Calculated properties

According to DD-r²SCAN, a ruthenium-for-hafnium substitution (RuHf) in monoclinic hafnium oxide (space group P2_1/c) (net magnetization 0 μB (q = -2), 1 μB (q = -3)) (remark: a lower electronic state was found; one charge is never the lowest (negative U); such values missed their lab check) has an E_rel (q = -2, from the q = -3 geometry) of 2.80 eV.
According to DD-r²SCAN, the complex formed by a fluorine-for-carbon substitution and a silicon vacancy (FC–VSi) in 4H-silicon carbide (hexagonal C site plus cubic (k) Si site, M(q = 0) = 1 μ_B, M(q = -1) = 0 μ_B) (remark: such values missed their lab check) has an E_rel (q = 0, from the q = -1 geometry) of 0.38 eV, a HR factor, q = 0, starting at the q = -1 geometry of 5.2, an effective vibrational quantum ħΩ at charge 0 along the generalized coordinate Q between charge states 0 and -1 of 66 meV, an E_rel (q = -1, from the q = 0 geometry) of 0.42 eV, a HR factor, q = -1, starting at the q = 0 geometry of 5.4 and an effective vibrational quantum ħΩ at charge -1 along the generalized coordinate Q between charge states 0 and -1 of 71 meV.
According to HSE, Li on Ga's site in beta-Ga2O3 (space group C2/m) (on the Ga site with 4 O neighbours at a mean 1.84 Å, net spin 3 μB at charge +1 and 2 μB at charge 0, in a metastable form at charge 0) (remark: the spin is unsure; such values missed their lab check) has an E_rel (q = +1, from the q = 0 geometry) of 1.16 eV, a HR factor, q = +1, starting at the q = 0 geometry of 27, an effective vibrational quantum ħΩ at charge +1 along the generalized coordinate Q between charge states +1 and 0 of 37 meV, an E_rel (q = 0, from the q = +1 geometry) of 1.04 eV, a HR factor, q = 0, starting at the q = +1 geometry of 22 and an effective vibrational quantum ħΩ at charge 0 along the generalized coordinate Q between charge states +1 and 0 of 40 meV.
According to DD-r²SCAN, a rhenium-for-gallium substitution (ReGa) in wurtzite gallium nitride (net magnetization 2 μB (q = +2), 1 μB (q = +1)) (remark: such values missed their lab check) has an E_rel (q = +2, from the q = +1 geometry) of 0.60 eV, a HR factor, q = +2, starting at the q = +1 geometry of 17, an effective vibrational quantum ħΩ at charge +2 along the generalized coordinate Q between charge states +2 and +1 of 30 meV, an E_rel (q = +1, from the q = +2 geometry) of 0.56 eV, a HR factor, q = +1, starting at the q = +2 geometry of 16 and an effective vibrational quantum ħΩ at charge +1 along the generalized coordinate Q between charge states +2 and +1 of 30 meV.